We ran RPBE on a 2-atom Ag cluster on the bare TiC(100) surface (not reacted with the substrate) (remark: the same calculation in r2SCAN+rVV10 missed its lab check) and found that its energy of the heaped or upright form less the flat-lying form is 0.04 eV.

When an O atom (bonded to 1 Ga and 3 Zn; 3.41 Å from the defect) at an O vacancy holding one H (charge +1; as H on metal; the missing O was bonded to 2 In and 1 Ga; nearest metals Ga at 1.8 Å, In at 2.2 Å, In at 2.4 Å, Ga at 3.4 Å and Zn at 3.5 Å) in a-In–Ga–Zn–O with cation ratio In:Ga:Zn = 3:1:2 is calculated with LAK on r²SCAN geometries (remark: such values missed their lab check; a learned potential made the glass), the ¹⁷O quadrupolar coupling constant C_Q is 0.69 MHz.

We ran r²SCAN+rVV10 on a surface N atom (bonded to 5 Ta, and to Mo of the adsorbate; 0.5 Å below the adsorbate-free surface's top heavy atom) beside reacted MoF6 (split into F5Mo (on N and Ta) and F (on Ta)) on TaN(100) (cubic, clean, distorted) (adsorption density 0.65 nm⁻²) (remark: the thin slab distorts; the surface is metastable, as it has a lower form; other products may be lower) and found that its shortest N–Ta bond is 2.11 Å, its length of the longest nitrogen–tantalum bond is 2.28 Å and its distance from surface N to the bonded Mo atom of the adsorbate is 2.27 Å.

We ran RPBE on an O vacancy near the interface of HfO2/SiO2 on Si(001) (0.3 Å into the Si from interface 1, the upper (001) face of Si against SiO2, total charge 0, reaction: Si-Si + H2O → Si-OH + H-Si) (remark: one path at one site in one model; not checked against measurements) and found that its forward reaction barrier is 3.10 eV, its reverse barrier is 1.42 eV and its energy of the final state relative to the initial state is 1.68 eV.

We ran HISS on interstitial H next to interstitial O in β-Si3N4 (P63/m) (net spin 0 μB at charge +1 and 1 μB at charge 0) (remark: a lower electronic state was found; one charge is never the lowest (negative U); the carrier changes its orbital on the way; such barriers missed their lab check, and real ones can be far lower) and found that its Marcus electron-capture barrier, q = +1 is 0.09 eV, its classical hole-capture energy barrier from the crossing of the configuration-coordinate curves, initial charge 0 is 0.30 eV and its activation barrier for capture of a hole at charge 0, Marcus model is 0.26 eV.

We ran r²SCAN on titanium mononitride (Fm-3m, no. 225) (compression ∥ [100], all other σij = 0) and found that its separation of the titanium–nitrogen neighbours most extended by the load at 10% applied compressive strain is 2.164 Å and its separation of the titanium–nitrogen neighbours most extended by the load at 12% applied compressive strain is 2.175 Å.

When the reaction HF(g) → HF(surface, split or whole) on initially bare bixbyite Y2O3(111), after adsorbing 0.5 HF per nm² (1.94 nm² cell) is calculated with HSE06//r²SCAN+rVV10 (remark: not checked against measurements), the mean energy of reaction for building up this coverage from zero is -2.79 eV.

When electron-impact ion-pair formation from gas-phase Rh(CO) giving CO⁺ + Rh⁻ is calculated with r²SCAN-D4//ωB97X-D3(BJ) (remark: not checked against measurements; an atom's spin-orbit lowering may be too small), the thermochemical threshold at 0 K is 15.24 eV.

We ran RPBE//rev-vdW-DF2 on the surface step Mo(CH3)I3* + H* → MoI3* + CH4* on the (110) face of molybdenum (remark: this method puts whole depositions too far uphill; a bond is so stretched that an adsorbate may be little more than its pieces) and found that its ΔE of reaction with adsorbates at infinite separation is -0.22 eV.

We ran r²SCAN+rVV10 on the 180° wall between polar domains on the (10-10) plane of wurtzite Zn0.750Mg0.250O (IDB* boundary (zigzag), random-alloy model with 216 sites, one configuration only) (remark: not checked against measurements) and found that its DW energy is 174 mJ/m² and its mean areal energy barrier for flat-wall motion over one step is 220 mJ/m².

We ran HSE06 on r²SCAN geometries on a Zn atom (bonded to 4 O at 1.95 to 1.99 Å) in a-In–Ga–Zn–O with cation ratio In:Ga:Zn = 5:1:6 (defect-free quenched configuration #4) (remark: such values missed their lab check; a learned potential made the glass; the sign means little, as η is near 1) and found that its nuclear quadrupole coupling constant C_Q of ⁶⁷Zn is 13.6 MHz.

We ran PBEsol ΔSCF on r²SCAN+rVV10 geometries on an Al atom (in AlCl2; bonded to 2 Cl, and to 2 O of the surface) of the adsorbed product of the step O-H* + AlCl3 → O-AlCl2* + HCl on amorphous SiO2 with 4.1 OH groups/nm² (adsorption density 0.69 nm⁻²) (remark: its lab check passed, but had no case like this; one small patch, and a learned potential made the glass; the surface is metastable, as it has a lower form; its calibration, in a metal, may not carry over; the product may have lower forms) and found that its Al 2p3/2 binding energy (referenced to the vacuum level of the adsorbate-free surface, calibrated to one measured line) is 80.57 eV.

When C ingress at the Si-terminated (111) face of NiSi2 (C areal density 2.0 nm⁻², from the energetically preferred site in the top 2.58 Å to that 2.58–5.16 Å below the surface) is calculated with RPBE + harmonic transition-state theory on rescaled rev-vdW-DF2 geometries and vibrations (remark: not checked against measurements), the lg(k/s⁻¹) at 200 °C is 3.3, the lg(k/s⁻¹) at 300 °C is 5.0 and the lg(k/s⁻¹) at 400 °C is 6.1.

We ran r²SCAN on Mo on In's site in bixbyite In2O3 (Ia-3) (on the In site with 6 O neighbours at a mean 2.19 Å, net spin 0 μB at charge +3 and 1 μB at charge +2) (remark: from an extrapolated curve; such values missed their lab check) and found that its E_rel (q = +2, from the q = +3 geometry) is 0.69 eV and its S (q = +2, from the q = +3 geometry) is 14.

When the gas-phase dissociation MoCpCl(CO)3 → MoCl(CO)3 + Cp is calculated with r²SCAN-D4//ωB97X-D3(BJ) (remark: not checked against measurements), the bond dissociation energy at 0 K is 3.12 eV.

We ran ωB97M-V//ωB97X-D3(BJ) on gaseous WO2H(OiPr) (name: hydrido(isopropoxo)dioxotungsten) and found that its E(cation, optimized) − E(cation, neutral geometry) is -0.46 eV and its energy change on structural relaxation of the anion after vertical electron attachment is -0.75 eV.

When gaseous Si(OMe)3(OCH2CF3) (name: trimethoxy(2,2,2-trifluoroethoxy)silane) is calculated with ωB97X-D3(BJ), the ZPVE is 4.871 eV.

We ran r²SCAN+rVV10 on the reaction EtOH → C2H5O* + H* (by C-H scission; EtOH = ethanol) on bare W(110) (1.13 nm² cell) (remark: not checked against measurements) and found that its reaction energy from the separated reactants to the adsorbed products, with the surface annealed is -1.90 eV.

When a Ga atom (bonded to 4 O; 3.22 Å from the defect) at interstitial H (charge +1; as a hydroxyl; nearest metals Zn at 2.6 Å, Zn at 2.6 Å, In at 2.8 Å, In at 2.9 Å and Ga at 3.2 Å) in low-density amorphous structure of InGaZnO4 at 5.24 grams per cubic centimetre is calculated with r²SCAN (remark: not checked against measurements; a learned potential made the glass; without the cell's charged background, about 0.2 eV higher per unit of positive charge; with the core hole its sign may differ), the initial-state chemical shift of the Ga 1s binding energy from its mean in the defect-free film is -0.17 eV and the initial-state Ga 1s core-level shift (CLS) from the same atom's binding energy in the pristine structure is -0.07 eV.

When dichlorobis(cyclopentadienyl)hafnium adsorbed on a full inhibitor layer of aniline (bound by aniline + OH* → C6H6N* + H2O; 4.2 per nm²), less one molecule per cell, on amorphous HfO2 with 6.7 OH/nm² (lateral cell area: 1.19 nm²) is calculated with r²SCAN+rVV10 (remark: not checked against measurements; one patch of a glass that a learned potential made), the E_ads of the molecule (negative = bound) is -0.91 eV.

When MgNi2Sn (Fm-3m) is calculated with TASK (remark: not checked against measurements), the ballistic-limit conductance per cross-sectional area, current crossing the (001) plane is 0.897 ×10¹⁵ S/m², the ballistic-limit conductance per cross-sectional area, current crossing the (110) plane is 0.909 ×10¹⁵ S/m², the ballistic-limit conductance per cross-sectional area, current crossing the (111) plane is 0.929 ×10¹⁵ S/m² and the average Sharvin conductance per unit area over all plane orientations is 0.910 ×10¹⁵ S/m².

We ran HSE06-D3(BJ)//r²SCAN+rVV10 on the reaction SnH4(g) → SnH3* + H* (dissociative adsorption) at the two atoms of one dimer (bare Si and bare Si) on 2×1-reconstructed clean Si(001) (2.36 nm² slab cell) (remark: r2SCAN+rVV10 missed its lab check on barriers; a barrierless path may exist) and found that its activation energy with respect to the adsorbed reactant is 0.01 eV, its TS energy vs. separated reactants is -0.79 eV and its reverse barrier is 1.89 eV.

When V_O in a-In-Ga-O (In:Ga = 3:1) (180-atom model no. 1) is calculated with HISS + transition-state theory with r²SCAN prefactors (remark: a learned potential made the glass; not checked against measurements), the Arrhenius activation energy of the defect diffusivity (q = +2, 100–400 °C) is 1.41 eV and the common logarithm of the pre-exponential diffusion constant D₀ in cm² s⁻¹, charge state +2, 100 to 400 °C is -2.0.

We ran harmonic transition-state theory on optB88-vdW//rev-vdW-DF2 on the reaction Ru(acac)3* → Ru(acac)2* + acac* on Al-terminated RuAl(100) precovered with 1.2 acac per nm² (1.61 nm² cell, acac: acetylacetonate) (remark: the same calculation in rev-vdW-DF2 missed its lab check on clean surfaces' barriers; the path may rise further; any barrier to entering the layer is left out; only an estimate, as no saddle converged; may be too fast, as any rise to the separated fragments isn't counted) and found that its log10 of the reactive sticking probability at 300 °C, assuming no blocking by the layer is 0.0.

We ran ωB97X-D3(BJ) on gaseous ZnMe(CH2SiMe3)⁻ (doublet, anion of: methyl(trimethylsilylmethyl)zinc) (remark: more diffuse functions might bind the anion more; the ion is at best metastable) and found that its shortest Zn–C bond length (central atom to ligand) is 2.014 Å, its longest Zn(center)–C(ligand) distance is 2.028 Å and its carbon–zinc–carbon angle is 137 deg.

When zinc blende ZnO with Be on 25% of the cation sites (stress-free, one quasi-random Zn36Be12O48 cell) is calculated with r²SCAN (remark: not checked against measurements), the a-axis lattice parameter is 4.356 Å.

When Ca5Au2 (C2/c) (r2SCAN structure, axes b < c < a) is calculated with HSE06, the average carrier speed at the Fermi level is 4.98 ×10⁵ m/s.

When hexagonal wurtzite Al0.75Sc0.25N having Mg on 6.25% of its cation sites and compensating vacancies on 2.08% of its N sites (0 GPa, Al33Sc12Mg3N47 quasirandom supercell, single configuration) is calculated with r²SCAN (remark: the same calculation in r2SCAN+rVV10 missed its lab check), the electromechanical coupling factor kt² is 18.0 %.

When atomic H adsorbed on AlN(10-10), with one NH2 on each top Al and one H on each top N (1.08/nm² coverage) is calculated with r²SCAN+rVV10 (remark: a self-trapped state could be lower), the shortest interfacial H-N bond, adsorbate H to substrate N is 1.03 Å.

When Si3Ge (P-4m2) with Te on 2.08% of the Si sites (7.5×10²⁰ cm⁻³) (ordered alloy, periodic array of neutral dopants, site beside 2 Si and 2 Ge, at the undoped r2SCAN lattice, site symmetry mm2, no spin-orbit coupling) is calculated with r²SCAN (remark: not checked against measurements; another form is close in energy, and other methods may prefer it), the energy of the conduction valley at 0.33 of the way from Γ to Z relative to the band edge (undoped host) is 0.189 eV and the change on doping in the energy of the conduction valley at 0.33 of the way from Γ to Z relative to the band edge is -0.088 eV.

When Sc-substituted Pbca Hf0.5Zr0.5O2 (antipolar orthorhombic), Sc/(all cations) = 6.25%, compensating O vacancy site fraction = 1.56% (epitaxial constraint: polar phase (111), biaxial strain -2%, orientation of lowest energy for this phase, 1 SQS, Hf15Zr15Sc2O63) is calculated with HSE06 on r²SCAN+rVV10 geometries (remark: not checked against measurements), the energy relative to the polar orthorhombic Pca2_1 film is -12.8 meV per formula unit.

When polar orthorhombic ZrO2 (Pca21) with clustered Ge dopants on 12.5% of the cation sites (Zr28Ge4O64 cell at zero stress, coherent polarization reversal in which polar layers become spacers and vice versa) is calculated with r²SCAN (remark: not checked against measurements), the activation barrier for ferroelectric switching is 14.1 meV per formula unit, the energy difference between the reversed and initial states at fixed dopant positions is 2.6 meV per formula unit and the c-axis spontaneous polarization, half the polarization change on switching is 33.1 μC/cm2.